Ag1 Ba3 Cu2 In3 Mg6 in Fmm2, no. 42
functional: DFT-LDA
remark: doubtful: it includes the strain energy of another functional's geometry
enthalpy of mixing ΔH_mix from the I4mm end members BaMg2AgIn and BaMg2CuIn: -4.257 meV per atom